Calculated properties

| compound | space group | system | method | remark | result |
|---|---|---|---|---|---|
| LaIrGe(112̄0) | P6₃/mmc, #194 | 8.5 Å film | DFT-HSE06 | doubtful: it includes the strain energy of another functional's geometry | surface energy per unit area 1.22 J m⁻² |
| Pt5Ni4 | I4/mmm | - | DFT-PBEsol | - | mean atomic volume 13.2 Å^3/atom |
| γ′-Ni₃Al(311) | - | 4.2 Å film | DFT-r2SCAN | - | density of electronic states g(E) within roughly 0.2 eV on either side of the Fermi level 0.756 states/eV per atom; near-EF spin polarization -32.81 %; largest on-site spin moment 0.606 μ_B |
| Bi₂Sb₄SeTe₈ | C2/m, #12 | ultrathin sheet, 1 layer | rVV10 | - | electron affinity χ 4.61 eV |
| FeCo₇(112̄0) | P6̄m2, #187 | 4.9 Å film | HISS | doubtful: it includes the strain energy of another functional's geometry | surface energy per unit area 1.21 J m⁻² |
| Cd2In2O5 | R3m | (11-20) surface, 3.5 Å film | vdW-DF2 | doubtful: it includes the strain energy of another functional's geometry | surface energy per unit area 0.75 J m⁻² |
| 9M-BaIrO₃ | - | Pb atom occupying an Ir lattice site (Pb_Ir) (site 4 of 4), 1 in 6 | DFT (LDA) | - | density of electronic states g(E) within roughly 0.4 eV on either side of the Fermi level 0.455 states/eV per atom |
| SrMoF₆(110) | I4/m, #87 | 8.7 Å film | DFT-PBEsol | doubtful: the average over energy may be far from the value at the Fermi level itself, and can even change the other way | density of electronic states g(E) within roughly 0.2 eV on either side of the Fermi level 0.769 states/eV per atom |